First-principles data

DFT (PBEsol) run on Hf3TiO8 in P-43m, No. 215 finished: density = 9.370 g/cm³, mean distance to the nearest neighbour = 1.988 Å, lattice constant a = 5.014 Å, mean distance from the Ti site to its 4 nearest neighbours = 1.861 Å
B3LYP run on Ba3HfTi2O9 in Cmm2, No. 35 finished: calculated smallest direct gap = 4.298 eV
HSE06@PBE run on cubic sodium tantalate finished: calculated band gap = 4.04 eV; vs experiment: NaTaO3 (orthorhombic, Pnma): band gap = 4.1 eV (direct)
DFT (PBE) run on FeNi2O4 in Fd-3m, No. 227, (001)-plane biaxial strain: +1.5%, cell clamped out of plane (remark: doubtful) finished: calculated band gap = 0.00 eV
DFT (PBE) run on YNbC2 in R-3m, No. 166 finished: volume = 13.3 Å³ per atom
DFT (PBEsol) run on HfSnO4 in Cmmm, No. 65, uniaxially strained by +1% along [010] finished: lattice constant a = 6.780 Å, lattice constant b = 6.893 Å, lattice constant c = 3.185 Å, density = 8.059 g/cm³, mean distance to the nearest neighbour = 2.074 Å, shortest distance from O to its first shell of neighbours = 2.065 Å
DFT (PBEsol) run on Li3Ti8O16 in P-4m2, No. 115, uniaxially strained by +1.5% along [001] finished: volume = 10.9 Å³ per atom
PBE+D3(BJ) run on WSSe in P-6m2, No. 187 (remark: doubtful) finished: electron effective mass = 0.44 electron masses